crystal; symmetry; case; method; remark; result
Mn3Fe2Co; Cmm2; -; DFT-HSE06; -; calculated E_gap 0.00 eV
Ir5Rh4Co(101); P4/mmm; thickness t = 10.6 Å; DFT-PBEsol; -; "average nearest-neighbor distance 2.576 Å; slab thickness between the outermost nuclei 9.809 Å; minimum atomic pair distance r_min 2.484 Å"
MgPtIn; -; film, in (100) orientation,, ca. 14 Å thick, outermost indium exchanged for tin; DFT-HSE06; -; density of electronic states g(E) within roughly 0.2 eV on either side of the Fermi level 0.334 states/eV per atom
ordered GaSb0.75As0.25; Cm; -; DFT-r2SCAN; -; volume per atom 27.3 Å³ per atom
CaAg11Zn; P-1; neutral V_Ag center (next to 9 Ag, 2 Ca and 1 Zn), periodic cell with 26 atoms; DFT-r2SCAN; -; "average outward displacement of the defect's nearest neighbors -0.035 Å; maximum displacement of a host atom from its unrelaxed position 0.122 Å"
AlBiTaNbO8; P2; -; DFT-r2SCAN; -; enthalpy of formation -2.69 eV per atom
CoNiPt2Se8; P1; -; SOGGA; -; density of electronic states g(E) within roughly 0.4 eV on either side of the Fermi level 0.356 states/eV per atom
NaPdPS4; Fmmm; neutral V_S center, 28-atom supercell, elemental reference states; MS2; doubtful: it includes the strain energy of another functional's geometry; defect formation enthalpy ΔHf 1.82 eV
LiMgCdScTe4; C2; -; DFT-r2SCAN; doubtful: it includes the strain energy of another functional's geometry; energy relative to the composition-weighted average of LiCd2ScTe4 and LiMg2ScTe4 in their I-42m forms 0.481 meV/atom
KCuCl2; -; film, in (11-20) orientation,, around 10 Å in thickness, indices relative to the ordered structure's axes, outermost K exchanged for Rb; DFT-r2SCAN; -; valence band maximum below the vacuum level 5.18 eV
Sr2CaMoN4; Pmn21; -; DFT-HSE06; -; "unit cell dimension a 7.652 Å; cell length b 6.840 Å; c-axis length 5.608 Å"
CoPd2Ge8; P-1; -; DFT-PBEsol; -; enthalpy of formation -0.11 eV per atom
Li2BaCaP2; P-3m1; (11-20) surface, 11.0 Å film; r²SCAN+SOC; -; valence band maximum below the vacuum level 3.50 eV
CaCuO2; P4/mmm; S substituting for O, 1 in 16; r²SCAN+D4; -; substitution energy 3.13 eV
Nb3CN2; P21; -; r²SCAN+D3(BJ); -; enthalpy of formation -1.14 eV per atom
MgPb2Sn2Se5(100); Imm2; thickness t = 8.3 Å; LAK; -; CBM depth below vacuum 3.20 eV